Simulation summary

Compound; Case; Method; Remark; Lowest-energy charge state with the Fermi level at the Si0.75Ge0.25 valence band edge [e]; Stable charge state at the CBM of Si0.75Ge0.25 [e]
interstitial H defect in the near-interface region of a HfO2/SiO2/Si0.75Ge0.25(001) stack with the Si0.75Ge0.25 strained to match Si; 0.6 Å into the amorphous SiO2 from interface 4, the lower (001) face of Si0.75Ge0.25 against SiO2, bonded to 2 Si at charge +1, bonded to 1 Si at charge -1; HSE06; "one site in one model; shallow levels aren't counted; a lower state of another sort isn't counted; its depth differs with its charge"; 1; -1
Si vacancy near the pseudomorphic Si0.75Ge0.25/Si(001) interface; 7.6 angstroms inside the Si0.75Ge0.25 from interface 1, at a site with 1 Ge and 3 Si bonds; HISS; "one site in one model; shallow levels aren't counted"; 1; -2
interstitial H near the SiO2/Si0.75Ge0.25(110) interface, with Si0.75Ge0.25 strained to match Si; 0.6 Å into the Si0.75Ge0.25 from interface 2, 2 Si neighbours at charge +1, 1 Si at charge -1; HISS; "one site in one model; shallow levels aren't counted"; 1; -1